## ScCuO2 in R-3m, constrained to the CuInO2 lattice
r²SCAN results
lowest zone-center optical phonon frequency (negative if imaginary): 132.4 1/cm